Formula; Symmetry; System; Theory; Remark; Average electron effective mass [m0]; observed
orthorhombic Na₂CdBr₄; Cmmm, No. 65; -1.5% axial strain in the [001] direction; mTASK; -; 0.72; -
4H-SiC; P6₃mc, No. 186; shear strain of +2.4% between the [11̄00] and [0001] directions; LDA; doubtful; 0.35; unstrained SiC (4H, P63mc): electron mass 0.36 m_e (300 K)
rhombohedral LaYO₃; R3̄, No. 148; (112̄0) plane strained biaxially by +0.75%; r²SCAN; -; 0.62; -
orthorhombic LiGaSnSe₄; Ama2, No. 40; -; GGA-PBEsol; doubtful: the gap is so narrow that the bands may be inverted; 0.12; -
SnReF6; R-3; -; vdW-DF; -; 2.06; -
CF₄ phase II; -; pressurized to 1.5 GPa; LDA; -; 1.77; -
tetragonal CdSiN₂; I4̄2d, No. 122; (001) plane strained biaxially by -2.4%; r²SCAN; -; 0.33; -
trigonal PbSbAsO₆; P312, No. 149; -; HSE; -; 0.37; -
tetragonal zircon BiVO₄; I4₁/amd, No. 141; -; GGA-PBEsol; -; 1.23; -
cubic Mg₆TiO₈; Fm3̄m, No. 225; -; MS1; doubtful; 3.01; -
Sn₃S₄Se₂; -; 2D form, under an in-plane biaxial strain of +3%; GLLB-SC; doubtful; 0.42; -
triclinic C₂₈H₁₂F₄N₄O₂S₂; P1̄, No. 2; pressurized to 4 GPa; HSE06+D3(BJ); doubtful; 1.20; -
CaTiAs2O8; C2/m; -; r²SCAN; doubtful; 1.34; -
Al7As4Sb3; R3; +0.8% uniaxial strain along [0001]; mTASK; -; 0.32; -
Ag2ScAlO4; R-3m; -; GGA-PBEsol; -; 0.51; -
rhombohedral COSe; R3m, No. 160; (101̄0) plane strained biaxially by +4.5%; r2SCAN+D3(BJ); doubtful; 1.67; -